HfZrO4 (I41/a), neutral Li interstitial, 24-atom cell, from the pure elements / PET-OMat-S (machine-learned potential) / formation energy E_f 1.26 eV
Hf3ZrO8 (P-4m2), neutral O vacancy (site 1 of 4), 48-atom cell, from the pure elements / MACE-MPA-0+D3(BJ) (machine-learned potential) / formation energy E_f 4.54 eV
HgZnTe2 (P63mc), neutral Zn vacancy, 32-atom cell, from the pure elements / r2SCAN (remark: doubtful) / formation energy E_f 2.06 eV
ZrMoS4 (P-6m2), neutral S vacancy (next to 3 Mo), 24-atom cell, from the pure elements / PET-MAD-S 1.6 (machine-learned potential) (remark: doubtful: it includes the strain energy of another functional's geometry) / formation energy E_f 3.31 eV
monoclinic Mo2W2SeTe7 (Pm, No. 6), neutral tellurium-on-tungsten antisite (next to 2 Mo and 6 Te), 24-atom cell, from the pure elements / r²SCAN+rVV10 (remark: doubtful: it includes the strain energy of another functional's geometry) / formation energy E_f 2.68 eV
orthorhombic NiCoFe (Imm2, No. 44), neutral interstitial boron, 27-atom cell, from the pure elements / PBE (remark: doubtful: it includes the strain energy of another functional's geometry) / formation energy E_f 1.33 eV
C15 ScAl2 (Fd-3m), neutral Al-on-Sc antisite, 24-atom cell, Sc-rich / revTPSS (remark: doubtful: it includes the strain energy of another functional's geometry) / formation energy E_f 2.52 eV
cubic niobium carbide (F-43m, No. 216), neutral vacancy on the niobium sublattice, 32-atom cell, Nb-rich / SevenNet-0 (machine-learned potential) / formation energy E_f 5.00 eV
CrCo2Si Heusler alloy, neutral chromium-on-cobalt antisite, 32-atom cell, from the pure elements / LDA (remark: doubtful) / formation energy E_f 0.02 eV
Sn3Ge5 (R3m), neutral Sn vacancy (site 1 of 3), 32-atom cell, Ge-rich / LDA (remark: doubtful: it includes the strain energy of another functional's geometry) / formation energy E_f 2.53 eV
InGa3S4 (P3m1), neutral S vacancy (site 2 of 4), 32-atom cell, from the pure elements / SevenNet-l3i5 (machine-learned potential) (remark: doubtful: it includes the strain energy of another functional's geometry) / formation energy E_f 2.32 eV
wurtzite magnesium oxide (P6_3mc, No. 186), neutral interstitial oxygen, 36-atom cell, O-rich / MACE-MPA-0 (machine-learned potential) / formation energy E_f 1.11 eV
TaMoSe4 (P-6m2), neutral H interstitial, 24-atom cell, from the pure elements / PBE (remark: doubtful: it includes the strain energy of another functional's geometry) / formation energy E_f -0.84 eV
SiS2-type beryllium bromide, neutral vacancy on the beryllium sublattice, 30-atom cell, Be-rich / rev-vdW-DF2 / formation energy E_f 4.69 eV
Sn3Si5 (P-43m), neutral Si vacancy (next to 1 Si and 3 Sn), 32-atom cell, Sn-rich / PET-OMat-S (machine-learned potential) / formation energy E_f 1.91 eV
monoclinic Ta2ZrHfS8 (P2/m, No. 10), neutral zirconium-on-tantalum antisite (site 2 of 2), 24-atom cell, from the pure elements / PBE+D3(BJ) / formation energy E_f -1.42 eV